{"formula": "intermetallic LaCu11Al", "sg": "C2/m", "xc": "DFT-r2SCAN", "bulk modulus B [GPa]": 123}